Relaxed structures from a DFT study of Cd on Zn's site at the threading screw (c-type) dislocation in ZnO (P63mc)

They can include metastable forms and reference structures, such as a clean host or a free molecule. Learned potentials proposed many of the starting structures, and made any amorphous part.

The defect in the dipole's cell (CdO336Zn335), relaxed in r2SCAN:
672
Lattice="17.7143 -19.567 2.6031 20.9673 19.567 -2.603 0 0 10.4225" pbc="T T T"
O 27.646 12.127 -1.491
O 18.046 12.107 -1.395
O 16.452 14.874 -1.387
O 21.231 12.127 -1.263
O 24.443 12.132 -1.296
O 19.614 14.961 -1.158
Zn 14.756 10.239 -1.062
O 22.834 14.953 -1.101
Zn 16.397 7.48 -0.852
Zn 27.699 10.245 -0.915
Zn 16.376 12.988 -0.854
Zn 26.09 7.438 -0.781
Zn 18.005 10.239 -0.789
O 21.216 17.765 -0.836
Zn 19.615 7.439 -0.665
Zn 21.229 10.247 -0.674
Zn 24.464 10.249 -0.716
Zn 26.086 13.045 -0.704
Zn 17.995 4.654 -0.575
Zn 22.858 7.442 -0.639
Zn 22.842 13.047 -0.594
Zn 19.604 13.056 -0.645
Zn 24.5 4.637 -0.528
Zn 21.24 4.654 -0.473
Zn 17.96 15.85 -0.549
Zn 21.214 15.839 -0.403
Zn 19.627 1.882 -0.227
Zn 22.872 1.873 -0.217
O 5.124 4.646 -0.108
O 32.295 1.901 0.01
Zn 24.438 -0.9 0.142
Zn 1.864 0.9 0.096
Zn 5.108 0.89 0.098
Zn 37.288 0.896 0.137
O 8.302 4.768 0.09
Zn 14.598 -0.884 0.191
Zn 27.643 -0.876 0.237
Zn 8.308 0.846 0.195
Zn 33.946 0.897 0.246
O 9.766 2.123 0.178
O 34.042 4.667 0.226
O 9.993 7.45 0.424
Zn 16.347 -3.659 0.525
Zn 6.725 3.661 0.504
O 11.453 -4.637 0.621
Zn 26.05 -3.681 0.563
O 11.648 4.641 0.608
O 11.599 10.251 0.571
O 30.981 -4.65 0.695
O 30.834 4.678 0.69
Zn 30.863 -1.555 0.822
Zn 11.538 1.541 0.758
O 13.217 7.462 0.79
Zn 13.13 -3.582 0.863
Zn 32.494 3.599 0.936
Zn 9.828 3.919 0.931
Zn 8.281 6.573 0.862
O 29.24 7.455 0.913
O 14.812 10.272 0.919
Zn 27.604 -6.587 0.953
Zn 29.154 -3.935 1.008
O 8.276 -4.61 1.091
O 13.444 1.994 1.086
O 27.599 4.63 1.141
O 14.836 4.695 1.143
O 16.429 7.469 1.127
O 27.628 10.25 1.062
O 16.399 13.11 1.121
Zn 11.565 -6.491 1.245
O 32.778 -1.989 1.155
O 9.953 -1.712 1.203
Zn 11.541 6.521 1.222
O 26.023 7.447 1.193
O 18.021 10.283 1.188
Zn 30.868 -6.523 1.329
O 29.277 1.738 1.305
O 19.615 7.44 1.313
O 22.828 7.443 1.341
O 21.22 10.271 1.305
O 24.423 10.276 1.262
O 19.612 13.106 1.333
O 26.032 13.094 1.277
Zn 9.95 -9.316 1.381
O 5.094 -4.613 1.404
O 17.997 4.611 1.405
Zn 30.93 6.52 1.351
Zn 13.141 9.334 1.389
O 22.818 13.091 1.383
O 17.986 15.927 1.429
Zn 9.969 -3.689 1.51
Zn 29.325 3.737 1.522
O 21.217 4.619 1.508
O 24.443 4.613 1.458
Zn 29.302 9.321 1.535
Zn 8.346 -6.508 1.614
O 6.706 -1.81 1.581
O 26.031 1.808 1.643
Zn 14.736 12.136 1.553
O 21.205 15.897 1.575
Zn 32.482 -3.82 1.737
O 3.49 -1.809 1.741
O 35.694 -1.766 1.716
O 16.353 1.771 1.669
Zn 13.149 3.826 1.661
Zn 27.692 6.516 1.702
Zn 14.757 6.586 1.659
Zn 16.368 9.349 1.708
Zn 27.661 12.086 1.749
O 19.588 1.808 1.754
O 22.821 1.81 1.765
Zn 26.06 9.316 1.8
Zn 17.968 12.145 1.836
Zn 16.307 14.964 1.806
Zn 17.976 6.52 1.907
Zn 19.595 9.325 1.894
Zn 22.833 9.325 1.929
Zn 24.445 12.127 1.934
Zn 6.753 -3.741 2.006
Zn 16.338 3.724 2
Zn 21.217 6.526 2.012
Zn 24.46 6.522 1.954
Zn 21.202 12.128 1.966
O 17.927 -0.992 2.09
O 21.2 -0.982 2.085
O 24.463 -0.992 2.13
O 1.865 0.981 2.079
O 5.13 0.982 2.086
O 37.277 0.997 2.12
Zn 26.101 3.739 2.064
Zn 19.56 14.935 2.076
Zn 22.818 14.915 2.128
Zn 3.498 -3.734 2.173
O 27.682 -1.062 2.24
O 14.564 -1.047 2.224
O 8.355 1.011 2.196
Zn 19.587 3.735 2.185
Zn 22.837 3.734 2.199
Zn 8.259 -0.926 2.278
Zn 33.979 -0.948 2.345
Zn 11.06 -0.644 2.261
Zn 30.396 0.637 2.324
Zn 27.53 0.851 2.338
Zn 14.632 0.96 2.292
O 33.925 1.057 2.277
O 19.584 -14.919 2.438
O 19.577 -3.753 2.371
O 22.828 -3.759 2.395
Zn 5.117 -0.959 2.442
Zn 21.179 17.697 2.386
O 16.32 -14.915 2.528
O 16.325 -3.75 2.503
Zn 1.875 -0.949 2.49
Zn 37.308 -0.942 2.492
Zn 17.959 0.947 2.461
Zn 21.201 0.948 2.496
Zn 24.429 0.948 2.487
O 6.752 3.752 2.495
O 17.964 -12.133 2.631
O 21.209 -12.127 2.603
O 19.588 -9.329 2.641
O 17.968 -6.528 2.612
O 21.203 -6.533 2.56
O 26.076 -3.775 2.552
O 24.424 -12.09 2.725
O 22.818 -9.318 2.676
O 24.451 -6.549 2.662
O 11.545 1.118 2.7
O 14.726 -12.107 2.818
O 16.356 -9.334 2.756
O 14.729 -6.565 2.817
Zn 19.566 -1.831 2.805
Zn 22.818 -1.836 2.83
O 30.857 -1.136 2.761
Zn 3.495 1.824 2.806
O 8.351 6.561 2.838
O 26.071 -9.348 2.867
O 27.675 -6.576 2.929
O 13.079 -3.793 2.85
Zn 16.294 -1.804 2.856
Zn 6.716 1.821 2.917
Zn 35.654 1.812 2.903
O 9.952 3.845 2.883
O 32.456 3.813 2.925
Zn 17.967 -15.885 3.011
Zn 21.203 -15.892 2.994
O 13.109 -9.307 3.017
O 29.275 -3.866 2.959
Zn 26.035 -1.847 2.98
O 9.992 9.31 3.023
O 11.481 -12.096 3.12
Zn 17.974 -4.622 3.125
Zn 21.195 -4.63 3.07
Zn 5.1 4.626 3.114
Zn 14.737 -15.9 3.18
Zn 19.593 -13.09 3.184
Zn 22.808 -13.091 3.234
Zn 19.594 -7.448 3.231
O 11.49 -6.501 3.225
Zn 24.417 -4.643 3.158
Zn 9.819 1.916 3.222
O 11.604 6.49 3.205
Zn 16.368 -13.089 3.287
Zn 17.992 -10.278 3.302
Zn 21.2 -10.271 3.267
Zn 22.802 -7.44 3.262
O 30.927 -6.498 3.312
Zn 14.777 -4.667 3.32
Zn 29.143 -1.935 3.301
O 30.883 6.579 3.327
Zn 24.398 -10.243 3.392
O 9.882 -9.303 3.358
Zn 16.394 -7.458 3.352
Zn 13.195 -1.931 3.413
Zn 8.255 4.676 3.396
Zn 34.154 4.684 3.392
O 13.21 9.287 3.369
Zn 13.15 -13.063 3.533
Zn 14.772 -10.253 3.487
Zn 26.005 -7.471 3.452
Zn 27.575 -4.688 3.471
O 9.763 -3.835 3.48
Zn 32.567 1.945 3.482
O 29.163 4.11 3.45
O 29.248 9.34 3.514
O 14.818 12.107 3.529
Zn 27.644 -10.247 3.648
Zn 13.169 -7.441 3.647
O 8.246 -6.543 3.594
O 13.145 3.583 3.629
O 14.793 6.457 3.633
Zn 9.927 7.441 3.642
O 32.47 -3.581 3.705
O 27.59 6.625 3.678
O 16.413 9.285 3.684
O 27.627 12.121 3.728
Zn 11.558 -10.249 3.793
Zn 29.249 -7.437 3.758
Zn 11.544 -4.616 3.819
O 26.011 9.352 3.778
Zn 11.542 10.252 3.806
O 18.02 12.117 3.812
O 16.428 14.95 3.779
Zn 30.806 -4.637 3.946
Zn 11.477 4.637 3.862
Zn 30.964 4.691 3.896
O 18.005 6.465 3.885
O 24.427 6.476 3.938
O 19.62 9.293 3.871
O 22.826 9.304 3.91
O 21.223 12.127 3.947
O 24.431 12.156 3.913
Zn 9.949 -7.449 4.011
O 6.673 -3.647 3.995
O 11.344 -1.379 3.972
O 30.764 1.336 4.034
O 16.377 3.647 3.978
O 21.219 6.482 3.99
Zn 13.125 7.437 4.039
O 26.068 3.641 4.064
Zn 29.317 7.47 4.119
O 19.61 14.95 4.059
O 22.834 14.96 4.109
O 3.457 -3.673 4.152
O 19.598 3.679 4.163
O 22.821 3.677 4.18
Zn 14.751 10.243 4.151
O 8.175 -0.793 4.258
O 33.952 -0.827 4.347
O 27.36 0.655 4.337
O 14.614 0.842 4.29
Zn 12.773 1.726 4.348
Cd 28.775 2.249 4.328
Zn 14.691 4.609 4.335
Zn 27.684 10.241 4.304
Zn 16.358 13.057 4.321
Zn 8.268 -4.76 4.373
Zn 9.554 -2.142 4.352
Zn 32.119 -1.714 4.404
O 5.053 -0.879 4.422
O 17.932 0.891 4.437
Zn 27.611 4.853 4.447
Zn 16.352 7.433 4.355
Zn 26.021 7.516 4.445
Zn 17.977 10.242 4.411
O 21.22 17.761 4.368
O 1.84 -0.891 4.468
O 37.272 -0.882 4.468
O 21.168 0.89 4.474
O 24.344 0.863 4.464
Zn 19.587 7.441 4.541
Zn 21.21 10.246 4.536
Zn 24.434 10.28 4.499
Zn 26.077 13.061 4.508
Zn 5.095 -4.651 4.631
Zn 17.943 4.641 4.638
Zn 22.83 7.449 4.573
Zn 19.59 13.044 4.564
Zn 22.827 13.057 4.618
Zn 24.457 4.648 4.673
Zn 21.205 4.659 4.737
Zn 17.957 15.826 4.672
O 16.351 -1.871 4.844
O 19.592 -1.876 4.786
O 22.844 -1.889 4.811
Zn 35.581 -1.846 4.847
O 3.521 1.872 4.787
Zn 16.24 1.858 4.8
Zn 21.21 15.837 4.803
Zn 6.67 -1.871 4.903
O 6.819 1.859 4.901
O 35.694 1.886 4.892
O 17.963 -15.81 4.991
O 21.215 -15.82 4.975
O 21.216 -4.656 5.049
Zn 3.46 -1.879 4.978
O 26.113 -1.92 4.962
Zn 25.943 1.847 4.98
Zn 19.542 1.88 4.977
Zn 22.768 1.885 5.011
O 24.473 -4.675 5.141
O 17.966 -4.647 5.104
O 5.154 4.637 5.096
O 14.718 -15.808 5.158
O 19.599 -13.04 5.162
O 22.836 -13.036 5.214
O 21.217 -10.244 5.246
O 19.596 -7.446 5.21
O 22.838 -7.445 5.241
O 29.449 -1.91 5.23
O 10.15 1.877 5.153
O 16.354 -13.033 5.266
O 17.988 -10.257 5.28
O 16.384 -7.477 5.329
O 14.791 -4.761 5.3
Zn 17.98 -0.886 5.312
Zn 21.217 -0.901 5.313
Zn 1.889 0.9 5.307
Zn 5.149 0.891 5.314
Zn 37.328 0.897 5.342
Zn 17.957 -17.734 5.422
O 24.452 -10.234 5.368
O 26.086 -7.466 5.429
O 27.737 -4.68 5.442
O 13.323 -2.115 5.388
Zn 24.467 -0.911 5.354
Zn 14.781 -0.84 5.407
Zn 8.494 0.884 5.399
O 8.411 4.645 5.366
O 34.142 4.791 5.374
O 13.126 -12.982 5.508
O 14.739 -10.219 5.465
Zn 27.782 -0.948 5.489
Zn 34.124 0.858 5.468
O 32.673 2.143 5.471
O 13.105 -7.436 5.63
Zn 19.601 -3.677 5.605
Zn 22.834 -3.693 5.625
O 10.007 7.438 5.622
Zn 19.595 -14.943 5.67
O 29.341 -7.466 5.739
Zn 16.369 -3.657 5.716
Zn 6.745 3.658 5.735
Zn 16.371 -14.942 5.768
Zn 21.206 -12.124 5.836
O 11.507 -10.22 5.773
Zn 17.999 -6.477 5.839
Zn 21.211 -6.485 5.794
O 11.445 -4.629 5.816
Zn 26.059 -3.708 5.8
O 11.637 4.638 5.835
O 11.6 10.239 5.785
Zn 17.999 -12.136 5.865
Zn 19.604 -9.303 5.874
Zn 22.809 -9.297 5.915
Zn 24.435 -6.498 5.901
O 30.972 -4.657 5.918
O 30.791 4.651 5.901
Zn 14.798 -12.102 6.038
Zn 24.4 -12.105 5.973
Zn 16.41 -9.326 5.991
O 9.878 -7.442 5.993
Zn 11.55 -1.536 5.967
Zn 30.891 1.532 6.027
O 13.205 7.437 6.015
Zn 26.038 -9.319 6.1
Zn 14.819 -6.565 6.07
Zn 27.661 -6.514 6.15
Zn 13.266 -3.912 6.14
Zn 29.286 -3.614 6.15
Zn 9.962 3.581 6.075
Zn 8.335 6.487 6.056
O 29.234 7.483 6.105
O 14.812 10.245 6.129
Zn 13.179 -9.304 6.249
Zn 32.618 3.933 6.216
O 8.254 -4.683 6.348
O 9.644 -1.985 6.295
O 14.815 4.611 6.307
O 16.414 7.435 6.332
O 27.644 10.292 6.284
O 16.45 13.015 6.301
Zn 11.596 -12.089 6.373
Zn 11.555 -6.51 6.428
O 13.136 1.714 6.418
O 28.992 1.958 6.449
O 27.621 4.699 6.418
O 26.018 7.479 6.421
O 18.031 10.236 6.389
O 32.472 -1.714 6.48
Zn 11.526 6.491 6.46
Zn 30.907 6.531 6.529
O 19.623 7.426 6.521
O 21.229 10.264 6.516
O 24.429 10.289 6.477
O 19.63 13.088 6.544
O 26.051 13.11 6.488
Zn 9.958 -9.314 6.588
Zn 30.856 -6.502 6.567
O 5.091 -4.598 6.611
O 17.999 4.614 6.622
O 22.834 7.441 6.552
Zn 13.142 9.312 6.599
O 22.834 13.093 6.596
Zn 13.121 3.691 6.725
O 21.23 4.614 6.717
O 24.453 4.61 6.653
Zn 29.312 9.343 6.747
Zn 14.754 12.112 6.744
O 18.027 15.919 6.662
Zn 32.449 -3.689 6.799
O 35.72 -1.811 6.844
O 16.381 1.813 6.797
Zn 14.745 6.508 6.832
O 21.239 15.896 6.782
Zn 8.335 -6.574 6.863
Zn 9.942 -3.818 6.868
O 6.733 -1.762 6.876
O 26.06 1.764 6.945
Zn 16.367 9.316 6.908
O 3.494 -1.8 6.96
O 19.595 1.812 6.959
O 22.831 1.807 6.991
Zn 29.3 3.812 6.964
Zn 27.691 6.594 6.952
Zn 26.073 9.355 7.022
Zn 18.011 12.083 7.049
Zn 17.976 6.522 7.116
Zn 19.612 9.306 7.106
Zn 22.845 9.323 7.142
Zn 24.467 12.142 7.148
Zn 16.436 14.808 7.06
Zn 6.751 -3.715 7.206
Zn 16.339 3.744 7.222
Zn 21.225 6.52 7.225
Zn 24.464 6.517 7.168
Zn 21.226 12.119 7.18
O 17.961 -0.98 7.301
O 21.223 -0.98 7.297
O 24.488 -1.001 7.34
O 1.887 0.982 7.29
O 5.162 0.996 7.298
O 37.309 0.987 7.329
Zn 26.106 3.718 7.259
Zn 19.611 14.914 7.284
Zn 22.853 14.918 7.341
O 17.973 -17.687 7.403
Zn 3.498 -3.727 7.39
O 14.736 -1.009 7.408
O 8.527 1.052 7.433
Zn 19.596 3.738 7.39
Zn 22.853 3.734 7.418
O 27.838 -1.076 7.517
Zn 8.453 -0.954 7.501
Zn 31.383 -0.636 7.55
Zn 12.028 0.644 7.475
Zn 14.829 0.928 7.493
O 34.093 1.013 7.468
O 22.845 -3.764 7.605
O 19.596 -3.749 7.585
Zn 34.174 -0.924 7.551
Zn 27.769 0.926 7.583
Zn 21.251 17.691 7.605
O 16.346 -14.909 7.748
O 19.604 -14.919 7.65
O 16.344 -3.749 7.706
Zn 37.314 -0.953 7.687
Zn 1.875 -0.948 7.701
Zn 5.123 -0.943 7.668
Zn 21.205 0.949 7.71
Zn 24.446 0.936 7.718
Zn 17.969 0.96 7.659
O 6.766 3.752 7.714
O 17.982 -12.129 7.843
O 21.227 -12.134 7.815
O 17.98 -6.529 7.819
O 21.216 -6.539 7.773
O 26.092 -3.78 7.777
O 24.466 -12.135 7.948
O 19.6 -9.332 7.853
O 22.836 -9.334 7.892
O 24.459 -6.549 7.879
O 11.544 -1.118 7.913
O 14.764 -12.062 8.016
O 16.375 -9.32 7.968
O 14.75 -6.555 8.046
Zn 19.594 -1.826 8.021
Zn 22.841 -1.841 8.037
O 30.919 1.126 7.99
Zn 3.519 1.83 8.013
O 8.364 6.566 8.031
O 26.079 -9.355 8.076
O 27.695 -6.588 8.123
O 13.142 -3.842 8.092
O 29.34 -3.821 8.137
Zn 16.374 -1.819 8.13
Zn 26.102 -1.835 8.123
Zn 6.795 1.806 8.066
O 10.013 3.795 8.063
Zn 17.986 -15.886 8.225
Zn 21.224 -15.892 8.204
O 13.113 -9.298 8.229
Zn 35.732 1.83 8.175
O 32.502 3.863 8.167
O 9.985 9.307 8.235
Zn 17.994 -4.625 8.326
Zn 21.212 -4.635 8.281
Zn 5.114 4.617 8.336
Zn 14.75 -15.896 8.371
Zn 19.607 -13.091 8.397
Zn 22.825 -13.101 8.449
O 11.492 -12.087 8.357
Zn 19.604 -7.451 8.442
O 11.491 -6.483 8.411
Zn 24.434 -4.642 8.383
Zn 13.272 -1.912 8.435
O 11.602 6.502 8.441
Zn 16.382 -13.08 8.494
Zn 18.004 -10.277 8.517
Zn 21.211 -10.276 8.48
Zn 22.815 -7.451 8.474
O 30.927 -6.517 8.547
Zn 32.635 1.932 8.498
Zn 8.315 4.668 8.533
O 30.848 6.512 8.51
Zn 24.419 -10.275 8.597
O 9.888 -9.276 8.57
Zn 16.416 -7.453 8.58
Zn 26.023 -7.473 8.65
Zn 14.84 -4.671 8.607
Zn 27.64 -4.686 8.61
Zn 9.895 1.933 8.625
O 13.21 9.301 8.578
Zn 14.789 -10.221 8.705
Zn 29.232 -1.954 8.681
O 13.327 3.837 8.695
Zn 34.202 4.687 8.679
O 29.25 9.306 8.726
O 14.83 12.099 8.727
Zn 13.205 -12.981 8.767
Zn 13.169 -7.429 8.849
O 8.3 -6.449 8.838
O 32.652 -3.838 8.77
O 9.946 -3.578 8.837
O 14.845 6.544 8.812
Zn 27.645 -10.266 8.857
O 29.308 3.597 8.935
O 27.659 6.472 8.922
Zn 9.924 7.44 8.863
O 16.433 9.317 8.888
Zn 11.558 -10.229 9.011
Zn 29.249 -7.451 8.979
Zn 11.546 4.617 9.033
O 26.043 9.301 8.997
Zn 11.537 10.243 9.014
Zn 11.615 -4.63 9.071
Zn 30.877 -4.626 9.12
Zn 30.982 4.653 9.147
O 18.027 6.476 9.098
O 24.448 6.464 9.146
O 19.638 9.289 9.085
O 22.84 9.298 9.12
Zn 9.969 -7.426 9.244
O 6.714 -3.64 9.184
O 11.745 1.379 9.187
O 16.418 3.649 9.212
O 26.066 3.638 9.237
O 21.241 6.478 9.203
Zn 13.142 7.447 9.23
O 31.071 -1.384 9.251
O 3.492 -3.671 9.368
O 19.634 3.676 9.37
O 22.854 3.674 9.396
Zn 29.326 7.442 9.36
Zn 8.399 -4.602 9.541
O 8.471 -0.836 9.5
O 34.244 -0.791 9.532
O 14.915 0.794 9.474
Zn 6.738 -7.421 9.558
Zn 32.867 -2.139 9.634
Zn 10.312 -1.721 9.556
O 5.148 -0.887 9.644
O 27.822 0.829 9.582
O 18.035 0.88 9.638
Zn 29.66 1.724 9.623
Zn 13.535 2.142 9.566
Zn 27.738 4.617 9.599
Zn 14.821 4.761 9.59
O 1.899 -0.891 9.68
O 37.367 -0.874 9.666
O 21.246 0.891 9.688
O 24.495 0.881 9.693
Zn 5.147 -4.632 9.844
Zn 6.843 -1.851 10.007
O 19.567 -1.873 10.002
O 22.827 -1.884 10.019
O 3.491 1.874 9.994
O 16.273 -1.859 10.114
O 26.064 -1.896 10.11
Zn 26.185 1.85 10.065
O 6.738 1.875 10.054
Zn 16.417 1.874 10.12
O 17.973 -15.812 10.206
O 21.224 -15.814 10.183
Zn 3.532 -1.872 10.181
Zn 35.756 -1.868 10.165
O 35.619 1.871 10.159
O 21.199 -4.653 10.26
O 17.937 -4.64 10.308
O 14.726 -15.806 10.361
O 19.594 -13.034 10.375
O 22.832 -13.045 10.427
O 19.578 -7.44 10.422
O 24.453 -4.666 10.362
O 12.944 -1.877 10.366
O 16.35 -13.024 10.475
O 17.97 -10.239 10.495
O 21.206 -10.243 10.458
O 22.823 -7.445 10.451
Zn 17.94 -0.89 10.529
Zn 21.198 -0.901 10.525
Zn 17.981 -17.736 10.637
O 24.435 -10.25 10.572
O 26.045 -7.504 10.628
O 16.34 -7.434 10.555
O 27.631 -4.789 10.589
O 14.681 -4.644 10.576
O 13.134 -12.991 10.742
O 14.731 -10.213 10.682
O 29.099 -2.151 10.655
O 13.085 -7.436 10.828
Zn 19.581 -3.678 10.814
Zn 22.816 -3.687 10.837
Zn 19.604 -14.939 10.881
Zn 16.382 -14.932 10.968
Zn 21.207 -12.125 11.047
O 11.495 -10.236 10.987
O 29.323 -7.466 10.963
Zn 21.198 -6.483 11.004
Zn 17.995 -12.123 11.075
Zn 19.596 -9.298 11.085
Zn 22.804 -9.299 11.121
Zn 17.983 -6.469 11.057
Zn 24.422 -6.495 11.104
Zn 24.406 -12.123 11.171
Zn 16.391 -9.294 11.204
O 9.886 -7.439 11.22
Zn 14.801 -12.09 11.265
Zn 26.018 -9.348 11.311
Zn 14.758 -6.487 11.266
Zn 13.164 -9.298 11.461
Zn 11.562 -12.116 11.563
O 17.943 -17.689 12.619
